formula	space group	method	bulk modulus [GPa]
DyCuOSe	P4/nmm	r²SCAN	94
GaAl2Sb3	Cc	r²SCAN	55